Computed values

With DFT (r2SCAN), we obtain for ZrZnAl2 [P4/mmm] a λ × mean-squared phonon energy from r2SCAN (SOC correction included, if any) of 141 meV² and an α²F-weighted log-average phonon energy from r2SCAN, including any correction for SOC of 24.8 meV.